Computed values

We ran DFT (PBEsol) on diffusion of yttrium in bulk rhodium (remark: the same calculation in r2SCAN missed its lab check) and found that its activation enthalpy of diffusion, including any defect formation enthalpy is 3.47 eV.
When Ir grain-boundary diffusion in the (10-11)[1-210] symmetric tilt GB of HCP Ru is calculated with r2SCAN meta-GGA (remark: this method missed its lab check), the activation energy Q for diffusion parallel to [1-210], incl. any defect formation is 3.85 eV, the activation energy Q for diffusion parallel to [10-1-2], incl. any defect formation is 4.60 eV, the activation energy difference relative to bulk diffusion, along the easiest direction is -1.54 eV and the activation energy in the easiest direction minus the bulk value, plus the segregation energy is -1.54 eV.